Calculated properties

Task: estimate the HSE result for vanadium (V, which isn't a vacancy) on Mg's site in MgO (Fm-3m) (charge +2, spin 1/2, about D4h symmetry).
Answer: sum of Mg atomic spin populations 0.00 electrons, sum of O atomic spin populations 0.03 electrons and sum of V atomic spin populations 0.96 electrons